DFT results

| Crystal | Symmetry | System | Method | Remark | Result |
|---|---|---|---|---|---|
| MnOF | Pnma | -0.5% isotropic strain within the (100) plane | rev-vdW-DF2 | - | volume 11.3 Å³/atom |
| AuCoAs₂S₂ | P2₁ | -3% isotropic strain within the (010) plane | GGA-PBE | - | theoretical band gap 0.00 eV |
| Na2TaVO6 | Fm-3m | at 12 GPa | GGA-PBEsol | without LO-TO splitting | highest zone-center phonon frequency 1021 cm-1 |
| Sn₂Zr₃Ca₃C₂ | P-4m2 | (100) biaxial strain, ε∥ = +1%, ε⊥ = 0 | PW91 | - | theoretical band gap 0.00 eV |
| NiCo₃Si₈ | C2/m | under uniaxial strain of +1% in the [010] direction, other dimensions fixed | GGA-PBEsol | - | density of states within about 0.4 eV of the Fermi level 0.285 states/eV per atom; energy relative to the unstrained cell 1.192 meV/atom; uniaxial stress, positive in tension 3.039 GPa |
| AlScGa₂O₆ | P4/mmm | - | GGA-PBEsol | - | density of states within about 0.2 eV of the Fermi level 0.619 states/eV per atom |
| Cu₂CeSiGe | I4mm | - | DFT-LDA | doubtful | density of states within about 0.2 eV of the Fermi level 1.117 states/eV per atom; spin polarisation near the Fermi level 56.97 % |
| Ti₂AlTlS₆ | Pmm2 | - | GGA-PBE | doubtful: it relaxed to a cell whose proportions differ from the given one's by over 8% | mean electron effective mass 1.19 m_e |
| Ge₃Si₃N₈ | Pm | [001] axis strained uniaxially by +2% | GGA-PBE | - | longest distance from N to its first shell of neighbours 1.880 Å; mean transverse strain -0.567 % |
| CdLa₄OS₆ | P6₃mc | - | GGA-PBE | - | lowest optical phonon at the zone centre (negative if imaginary) 34.62 cm⁻¹ |
| Al₂Ga₃Mn₅ | C2/m | spin-unpolarized | DFT-LDA | - | density of states within about 0.4 eV of the Fermi level 1.772 states/eV per atom |
| Al₄P₂AsSb | Pmm2 | P = 6 GPa | GGA-PBE | - | longest distance from Al to its first shell of neighbours 2.578 Å; change in volume -7.209 % |